Within CCSD(T) with measured sublimation enthalpies, the reaction Rh(cod)Cp(g) + 69/2 O3(g) → Rh(s) + 13 CO2(g) + 69/2 O2(g) + 17/2 H2O(g) (cod: 1,5-cyclooctadiene) is found to have an enthalpy change of the reaction at 298 K of -128.09 eV.
Within ωB97M(2) with measured sublimation enthalpies, the reaction 2 AlH3(N(CH3)3)(g) + MoO2F2(g) → Mo(s) + 2 AlF(g) + 4/3 N(CH3)3(g) + 2 CO(g) + 6 H2(g) + 1/3 N2(g) (remark: the same calculation in ωB97M-V missed its lab check) is found to have an enthalpy change of the reaction at 298 K of 3.04 eV.
Within ωB97M(2) with measured sublimation enthalpies, the reaction RuH2(PF3)4(g) → Ru(s) + 4 PF3(g) + H2(g) (remark: the same calculation in ωB97M-V missed its lab check) is found to have an enthalpy change of the reaction at 298 K of 2.57 eV.
the reaction Ir(acac)3(g) + 24 H2O(g) → Ir(s) + 15 CO2(g) + 69/2 H2(g) (acac: acetylacetonate) was studied in ωB97M-V with measured sublimation enthalpies (remark: this method missed its lab check), where its enthalpy change of the reaction at 298 K equals 11.09 eV.